bare (0001)-oriented ruthenium surface, surface Ru atom (bonded to 9 Ru, and to Hf of the adsorbate; level with the adsorbate-free surface's top heavy atom) beside the adsorbed product of the step Hf(NMe2)4 → Hf(NMe2)3* + NMe2*, adsorbed at a surface density of 0.99 × 10¹⁴ per cm² by r²SCAN on r²SCAN+rVV10 geometries (remark: the product may have lower forms) → Bader charge of Ru (ground state) -0.38 e, Bader charge of Ru (with the core hole, counting its charge) -0.63 e
perovskite (SrTiO3)_4 cell with Al occupying 1 and Ta occupying 1 of the Ti positions, most favorable arrangement found, cell and ions relaxed, space group P4/m, referred to pseudo-cubic axes a ≤ b ≤ c by DFT-LDA (remark: not checked against measurements) → lattice constant a 3.833 Å, lattice constant b 3.833 Å, lattice constant c 3.886 Å, volume per formula unit 57.08 Å³, mean bond angle at the anions that join octahedra 171.5 degrees
SnRhZr (space group P-62m), r2SCAN-relaxed structure by HSE06 hybrid DFT → ballistic conductance per area (across the (0001) plane) 0.412 ×10¹⁵ S/m², ballistic conductance per area (across the (10-10) plane) 0.0645 ×10¹⁵ S/m², ballistic conductance per area (across the (11-20) plane) 0.0636 ×10¹⁵ S/m², ballistic conductance per area (across the (10-11) plane) 0.357 ×10¹⁵ S/m²
AlHCl2(a) → AlCl2(a) + H(a) on the W(110) facet by RPBE//rev-vdW-DF2 (remark: the top lies below the separated reactants or products) → activation barrier from the adsorbed reactant 0.09 eV, energy of the transition state relative to the gas-phase reactant -2.05 eV
anatase TiO2 (101) (bulk I41/amd, free-standing slab, 4 cation layers), 2×1 cell, with 2 × (O replaced by 2 F) on each face per 39 Å² cell by one-shot HSE06 on r²SCAN+rVV10 orbitals and geometries (remark: this method missed its lab check; the k-mesh can miss a band edge) → ionisation energy (from the bulk band edge, mean of both faces) 10.24 eV
amorphous InGaZnO4 of low density (4.75 g/cm³), O atom (of a hydroxyl; neighbours Ga at 2.07 Å (which has 5 O), Zn at 2.15 Å (4 O), In at 2.46 Å (5 O); H at 0.970 Å; 0.97 Å from the defect) at interstitial H (charge -1; as a hydroxyl; nearest metals Ga at 2.4 Å, Zn at 2.6 Å, In at 2.8 Å, Zn at 3.3 Å and Zn at 3.4 Å) by LAK ΔSCF on r²SCAN geometries (remark: a learned potential made the glass; metals trap two of the electrons, and in HSE06 such forms are almost never as stable as charge +1; includes a lasting rearrangement of the glass; without the cell's charged background, about 0.2 eV higher per unit of positive charge) → core-level O 1s binding-energy shift (relative to its element's mean in the defect-free film) 1.47 eV
CH3NCH(O)O(ads) → CH3N(ads) + HCOO(ads) on Cu(111) by RPBE//rev-vdW-DF2 → activation barrier from the adsorbed reactant 0.31 eV
am-HfO2 with a surface F concentration of 6.7 at./nm², surface Hf atom (bonded to 3 O and 3 F, and to O of the adsorbate; 2.5 Å below the adsorbate-free surface's top heavy atom) beside reacted acetic acid (split into C2H3O2 (on Hf) and H (on O)), adsorbed at a surface density of 0.84 × 10¹⁴ per cm² by r²SCAN+rVV10 (remark: one small patch, and a learned potential made the glass; the surface is metastable, as it has a lower form; other products may be lower) → shortest bond length Hf-O 2.02 Å, longest bond length Hf-O 2.17 Å, shortest bond length Hf-F 2.11 Å, longest bond length Hf-F 2.25 Å, bond length Hf-O (to the adsorbate) 2.13 Å
Ce-doped monoclinic ZrO2 (P21/c, 12.5% of cation sites) with the dopants successively filling adjacent cation planes perpendicular to the a axis of the polar phase, variable-cell relaxation to zero stress, Zr28Ce4O64 supercell by r2SCAN meta-GGA → shortest edge of the pseudocubic cell 5.210 Å, middle edge of the pseudocubic cell 5.262 Å, longest edge of the pseudocubic cell 5.372 Å
a-In–Ga–Zn–O with cation ratio In:Ga:Zn = 2:1:2, O atom (bonded to 2 In and 1 Ga; 3.28 Å from the defect) at an O vacancy (charge 0; the missing O was bonded to 2 In, 1 Ga and 1 Zn; nearest metals Zn at 1.5 Å, In at 1.9 Å, Ga at 2.5 Å, In at 2.6 Å and Zn at 3.1 Å) by LAK on r²SCAN geometries (remark: such values missed their lab check; a learned potential made the glass) → quadrupole coupling C_Q of ¹⁷O 4.84 MHz
single gas-phase pair of neutral N and Ag atoms, lowest state found, referenced to the free atoms by scalar-relativistic PBE0 (remark: not checked against measurements) → interaction energy (0.15 Å apart) 10778.5 eV, interaction energy (0.2 Å apart) 6306.4 eV, interaction energy (0.25 Å apart) 3936.5 eV, interaction energy (0.3 Å apart) 2570.0 eV, interaction energy (0.35 Å apart) 1754.4 eV, interaction energy (0.4 Å apart) 1248.1 eV
otherwise H-covered Si(001)-2×1 with rebonded SB steps, reaction Ga(CH3)3(g) → Ga(CH3)2* + CH3* (dissociative adsorption) at two neighbouring rebonded atoms at a step's foot (bare Si and bare Si), 4.73 nm² cell by ωB97M-V//r²SCAN+rVV10 (remark: not checked against measurements) → reaction energy (from the separated reactants to the product) -3.35 eV